First-principles data

r2SCAN predicts that the (10-10) surface of MgAu4Zn2Al (R-3m, #166) (3.9 Å film) has a calculated energy gap of 0.00 eV.